DFT results

Sr2AlRhO6 in Fm-3m, (110) surface; r²SCAN; E_vac − EF 5.7 eV
YGaAlSi in Cmcm, (150) surface plane; r²SCAN; E_vac − EF 4.0 eV
MnB in I41/amd, (112) surface plane; r²SCAN; E_vac − EF 4.8 eV
CoGaAl2 in Cmcm, (010) surface; r²SCAN; E_vac − EF 4.5 eV